DFT results

formula; case; functional; remark; Hf 4f7/2 relative binding energy (substrate line set to zero) [eV]; initial-state component of the Hf 4f7/2 binding energy shift with respect to the substrate line [eV]; final-state term of ΔE_B(Hf 4f7/2) relative to the substrate peak [eV]
pristine monoclinic HfO2(-111); "surface Hf atom (bonded to 6 O, and to C of the adsorbate; 0.8 Å below the adsorbate-free surface's top heavy atom) beside intact adsorbed AlMe3, adsorbed at an areal density of 0.76/nm²"; r²SCAN ΔSCF on r²SCAN+rVV10 geometries; "its lab check passed, but had no case like this; less sure for a transition metal in a compound"; 0.03; 0.01; 0.02